First-principles data

the sublimation 1/2 Ga2(C12H27O4Si)2(Me)4(s) → GaC14H33O4Si(g) (C12H27O4Si has SMILES CC(C)(C)O[Si]([O-])(OC(C)(C)C)OC(C)(C)C), molecular crystal, space group Pnn2, 2 formula units per primitive cell, hypothetical packing copied from the Al analogue by r2SCAN-D4//rev-vdW-DF2 (remark: the same calculation in rev-vdW-DF2 missed its lab check on differences between like compounds) -> static sublimation energy (no vibrations) 148.0 kJ/mol, sublimation enthalpy at 298 K (estimated as the static energy minus 2RT) 143.0 kJ/mol
solid Fe(C5H6ClO2)3 (C5H6ClO2 has SMILES CC(=O)C(Cl)=C(C)[O-]), molecular solid, C2/c, 2 f.u. per primitive cell by rev-vdW-DF2 -> density 1.655 g/cm³, lattice constant along the unique axis 9.286 Å
amorphous multicomponent oxide with In, Ga and Zn cations in a mole ratio of 1:4:1, Ga atom (neighbours O at 1.81, 1.81 and 1.84 Å; H at 1.57 Å; nearest metal Ga at 3.01 Å; 1.57 Å from the defect) at interstitial H (charge -1; as H on metal; nearest metals Ga at 1.6 Å, Ga at 1.8 Å, Zn at 2.8 Å, Ga at 3.1 Å and In at 3.2 Å) by HSE06 ΔSCF on r2SCAN geometries (remark: not checked against measurements; a learned potential made the glass; usually not the lowest form at this charge; without the cell's charged background, about 0.2 eV higher per unit of positive charge) -> core-level Ga 2p binding-energy shift (relative to its element's mean in the defect-free film) -0.36 eV
silicon (Fd-3m), substitutional Mo on the Si site at the 90° Shockley partial dislocation, Burgers vector 1/6⟨112⟩, line along ⟨110⟩, glide plane (111), core structure: glide set, with the double-period reconstruction, one defect per 15.4 Å of line by r2SCAN meta-GGA (remark: this method missed its lab check) -> binding energy to the dislocation (positive if they attract, Fermi level at mid-gap, charge -1 at the core and 0 in the bulk) 0.77 eV, binding energy to the dislocation (positive if they attract, charge 0) 0.69 eV, binding energy to the dislocation (positive if they attract, charge -1) 1.20 eV
perovskite SrHfO3 with 2 In substituting for Hf and 1 O vacancy per 8 formula units, lowest-energy configuration found, zero stress, space group Pm, pseudocubic axes with a ≤ b ≤ c by DFT-LDA (remark: the same calculation in r2SCAN+rVV10 missed its lab check) -> soft-mode frequency along a 196 cm-1, soft-mode frequency along b 256 cm-1, soft-mode frequency along c 222 cm-1, soft-mode share of the ionic permittivity along a 0.34, soft-mode share of the ionic permittivity along b 0.10, soft-mode share of the ionic permittivity along c 0.12
gaseous La(iPrCp), name: (isopropylcyclopentadienyl)lanthanum by G0W0@ωB97X-D3(BJ)//ωB97X-D3(BJ) (remark: not checked against measurements; a ground state's spin is unsure; spin-contaminated) -> binding energy of occupied level 13 (counted from the highest, with levels of like energy grouped) 17.4 eV, binding energy of occupied level 14 (counted from the highest, with levels of like energy grouped) 17.8 eV, binding energy of occupied level 15 (counted from the highest, with levels of like energy grouped) 19.5 eV, binding energy of occupied level 16 (counted from the highest, with levels of like energy grouped) 22.1 eV, binding energy of occupied level 17 (counted from the highest, with levels of like energy grouped) 22.1 eV, binding energy of occupied level 18 (counted from the highest, with levels of like energy grouped) 24.4 eV
SiO2(101) (α-cristobalite, 4.9 single silanols/nm²), reaction O-ZnMe* + NH3 → O-Zn(NH2)* + CH4 (co-reactant's ligand exchange; following O-H* + ZnMe2 → O-ZnMe* + CH4; the grafted Zn is bonded to one O of the surface), 1.63 nm² supercell by transition-state theory on HSE06-D3(BJ)//r2SCAN+rVV10 (remark: r2SCAN+rVV10 missed its lab check on barriers) -> log10 of the rate constant of crossing the barrier in s⁻¹ (from the adsorbed state, 400 °C) 4.8
ruthenium aluminide (Pm-3m), Ni substituting for Ru at the (112) antiphase boundary, 1/2[11-1] translation, with the structure then moved off ideal parallel to the fault plane by PBEsol on r2SCAN geometries (remark: not checked against measurements) -> segregation energy (on the site near the fault that is lowest in r2SCAN, but not in this method, negative if bound) 0.247 eV
diamond (carbon), interstitial argon (Ar_i), zero net charge by r2SCAN + T-matrix and Boltzmann transport (remark: this method missed its lab check) -> lattice thermal conductivity at 300 K (1e17 defects/cm³) 2320 W/(m K), lattice thermal conductivity at 300 K (1e18 defects/cm³) 2170 W/(m K), lattice thermal conductivity at 300 K (1e19 defects/cm³) 1480 W/(m K), lattice thermal conductivity at 300 K (1e20 defects/cm³) 589 W/(m K)
zircon-type hafnium orthosilicate, phosphorus-nitrogen pair (P_Si–N_O), global-minimum configuration found for each charge state by DD-r2SCAN (remark: not checked against measurements) -> relaxation volume (charge -2, Fermi level at the valence band top) 8.0 Å³, relaxation volume (charge -2, Fermi level at the conduction band bottom) 0.2 Å³, slope of the formation energy with tensile biaxial strain in the (001) plane (charge -2, Fermi level at the valence band top) -47 meV/%, slope of the formation energy with tensile strain under uniaxial stress along [100] (charge -2, Fermi level at the valence band top, minimum over orientations) -26 meV/%, slope of the formation energy with tensile strain under uniaxial stress along [100] (charge -2, Fermi level at the valence band top, maximum over orientations) -19 meV/%
O_i in a-In-Zn-O (In:Zn = 1:3), site whose q = 0 relaxed structure is a peroxide, cation distances 1.98 Å (Zn) and 2.00 Å (Zn) for one O, 1.99 Å (Zn) and 2.14 Å (In) for the other by r2SCAN meta-GGA (remark: a learned potential made the glass; not checked against measurements, and a related check on crystals missed; one site in one model; includes a lasting rearrangement of the glass) -> transition level above valence band (0/-2) 0.57 eV
the aqueous half-reaction [Cu(NH3)4(H2O)]³⁺ + e⁻ ⇌ [Cu(NH3)4(H2O)]²⁺ by r2SCAN-D4/SMD//B3LYP-D4 with 12 explicit outer waters (remark: the method's mean absolute error on like measurements is 0.30 V) -> standard reduction potential vs SHE 1.40 V
cubic yttria, hafnium-fluorine pair (Hf_Y–F_O), charge -1, spin 1/2, on the Y site with 6 O at a mean 2.28 Å, about C1 symmetry, nucleus: Y with 6 O at 2.24 to 2.39 Å, 3.77 Å from the atom with the most spin by PBEsol on HSE06 geometries (remark: hardly checked against measurements for such a metal; the orbital term is left out, and may be large; the isotropic part lacks core polarization) -> isotropic ⁸⁹Y hyperfine coupling a -27.7 MHz, axial ⁸⁹Y hyperfine coupling b (A∥ = a + 2b) -2.85 MHz
amorphous Ga-Zn oxide (Ga:Zn = 1:1), O atom (bonded to 1 Ga and 2 Zn; 3.45 Å from the defect) at interstitial H (charge -1; as H on metal; nearest metals Zn at 1.6 Å, Zn at 1.8 Å, Ga at 2.9 Å, Zn at 3.2 Å and Zn at 3.3 Å) by HSE06 on r2SCAN geometries (remark: such values missed their lab check; a learned potential made the glass; usually not the lowest form at this charge) -> quadrupole coupling C_Q of ¹⁷O 4.38 MHz
vanadium mononitride (P-6m2), vacancy-mediated bismuth diffusion, N-site substitutional–vacancy pair, vacancy also on the N site by optB86b-vdW on r2SCAN geometries (remark: not checked against measurements; a structure wasn't relaxed in its final electronic state) -> solute-vacancy binding energy (positive if they attract) 0.92 eV
single Ir adatom at an Sb-substituted A-type step of Ir(111), with every second edge atom replaced by Sb by DFT (PBEsol) (remark: the same calculation in r2SCAN+rVV10 missed its lab check on barriers; the adatom is metastable, as it's lower once it enters or rearranges the surface; it may sink or react before it hops; the added element's arrangement is assumed) -> Ehrlich-Schwoebel barrier by exchange (descent saddle less terrace saddle) -0.149 eV